First-principles data

| compound | symmetry | method | remark | result |
|---|---|---|---|---|
| La2Ni3IrGe4 | P-4m2, No. 115 | r²SCAN | metallic, and in good metals electrons carry most of the heat | B/G 2.09; speed of sound (longitudinal) 4.85 km/s; speed of sound (transverse waves) 2.62 km/s; average sound speed v_avg 2.93 km/s; Debye temperature θD 336 K; lower limit of lattice thermal conductivity 0.84 W m-1 K-1 |
| K2Na2ZnAs2 | R-3m, No. 166 | r2SCAN+rVV10 | - | magnitude of the Na quadrupole coupling constant 3.66 MHz; highest NQR transition frequency for Na 1.83 MHz; principal component of the electric field gradient at the zinc site -15.6 ×10²¹ V/m²; EFG asymmetry parameter η at the Zn site 0.00; magnitude of the Zn quadrupole coupling constant 46.1 MHz; highest NQR transition frequency for Zn 13.8 MHz |